crystal, space group, method, magnetic moment [μB per atom]
FeMn3Ta2, "P6_3/mmc, #194", DFT (r2SCAN), 0.0